First-principles data

When the reaction C4H7O* + H2O → butanal + OH* at a full inhibitor layer of butanal (bound by butanal → C4H7O* + ½ H2; 4.0 per nm²) on bare W(110) (1.48 nm² cell, gas at 10 Pa) is calculated with transition-state theory on rev-vdW-DF2//r2SCAN+rVV10 (remark: r2SCAN+rVV10 missed its lab check on layers' densities and losses; a higher saddle may lie on the way), the Arrhenius activation energy of the reaction from the adsorbed state (250 °C) is 1.33 eV, the log10 of the rate constant of the reaction from the adsorbed state in s⁻¹ (250 °C) is 0.2, the log10 of the reverse rate constant in s⁻¹ (250 °C) is 4.3 and the log10 of the reaction probability per collision (250 °C) is -11.9.